DFT results

Q: What does DFT (LDA) give for Hg4Ag3 [I4/mmm]?
A: The DOS within ~0.2 eV of EF is 0.310 states/eV per atom.

Task: estimate the DFT (r2SCAN) result for Au3ZnGa2 [P4/mmm].
Answer: DOS within ~0.2 eV of EF 0.254 states/eV per atom, free-carrier plasma energy averaged over all directions 7.436 eV, bare in-plane plasma frequency ωp,ab 7.762 eV, Drude plasma frequency for light polarized along c 6.737 eV, (ρλ)_avg over directions 10.89 10⁻¹⁶ Ω m² and basal-plane ρλ 10.31 10⁻¹⁶ Ω m²

Task: estimate the hybrid DFT (HSE06) result for L21 FeCo2Ge (+0.8% uniaxial strain along [111]).
Answer: DOS within ~0.2 eV of EF 0.117 states/eV per atom, near-EF spin polarization 99.78 %, max. atomic spin moment ms 3.311 Bohr magnetons, energy relative to the unstrained structure 0.718 meV atom⁻¹ and tension-positive uniaxial stress 2.487 GPa

Task: estimate the DFT-PBEsol result for V4C [#141].
Answer: DOS within ~0.2 eV of EF 0.682 states/eV per atom, elastic constant C11 436.9 GPa, elastic constant C12 133.5 GPa, elastic constant C13 142.5 GPa, elastic constant C33 403.0 GPa and elastic constant C44 101.4 GPa

Task: estimate the vdW-DF-cx result for PdAuIn2 [P-3m1].
Answer: DOS within ~0.2 eV of EF 0.419 states/eV per atom and average band velocity magnitude at EF 9.261 10⁵ m/s

Q: What does DFT (r2SCAN) give for La2PdGa [#38]?
A: The DOS within ~0.2 eV of EF is 1.051 states/eV per atom, the average band velocity magnitude at EF is 2.491 10⁵ m/s, the polycrystalline shear modulus in the Voigt-Reuss-Hill approximation is 10.58 GPa, the Hill Young's modulus EH is 29.95 GPa, the polycrystalline Poisson's ratio ν (Hill average) is 0.416 and the longitudinal acoustic velocity (polycrystalline average) is 3.231 km s⁻¹.

Task: estimate the vdW-DF2 result for NbAl [#227].
Answer: DOS within ~0.2 eV of EF 0.769 states/eV per atom and average band velocity magnitude at EF 3.875 10⁵ m/s

Q: What does DFT-PBEsol give for MgTiRuIr [#216]?
A: The DOS within ~0.2 eV of EF is 0.703 states/eV per atom, the average band velocity magnitude at EF is 4.417 10⁵ m/s, the polycrystalline shear modulus in the Voigt-Reuss-Hill approximation is 90.41 GPa, the Hill Young's modulus EH is 235.7 GPa, the elastic constant C11 is 312.6 GPa and the elastic constant C12 is 143.2 GPa.

Task: estimate the r2SCAN+rVV10 result for Ca2NiPtGa [#44] (at 6 GPa).
Answer: DOS within ~0.2 eV of EF 0.468 states/eV per atom

Q: What does AM05 give for AuGeAs2 [#12] (at 5 GPa)?
A: The DOS within ~0.2 eV of EF is 0.332 states/eV per atom and the average band velocity magnitude at EF is 9.269 10⁵ m/s.

Q: What does mBEEF give for Ti3InN [Pmmm] (on the lattice of Zr3InN)?
A: The DOS within ~0.2 eV of EF is 0.811 states/eV per atom.

Task: estimate the DFT-PBEsol result for ZrV3C4 [#25] (on the lattice of TiV3C4).
Answer: DOS within ~0.2 eV of EF 0.497 states/eV per atom

Q: What does HSEsol+SOC give for AuCu2Sn [#156]?
A: The DOS within ~0.2 eV of EF is 0.286 states/eV per atom and the average band velocity magnitude at EF is 10.20 10⁵ m/s.

Q: What does DFT (LDA) give for FeMnNi [#107] (on the lattice of FePdNi)?
A: The DOS within ~0.2 eV of EF is 1.616 states/eV per atom, the average band velocity magnitude at EF is 1.881 10⁵ m/s, the near-EF spin polarization is 2.73 % and the max. atomic spin moment ms is 2.660 Bohr magnetons.

Q: What does r2SCAN+rVV10 give for MnAg2AuS4 [I-42m] (+1% biaxial strain in the (001) plane)?
A: The DOS within ~0.2 eV of EF is 0.469 states/eV per atom, the near-EF spin polarization is 50.17 %, the max. atomic spin moment ms is 2.999 Bohr magnetons, the energy relative to the unstrained structure is 0.269 meV atom⁻¹ and the average in-plane normal stress (+ tensile, − compressive) is 0.218 GPa.

Q: What does DFT (r2SCAN) give for beta1-Cu3Al [#225] (+1.5% uniaxial strain along [111], other dimensions held)?
A: The DOS within ~0.2 eV of EF is 0.258 states/eV per atom, the average band velocity magnitude at EF is 12.16 10⁵ m/s, the energy relative to the unstrained structure is 2.502 meV atom⁻¹ and the tension-positive uniaxial stress is 4.371 GPa.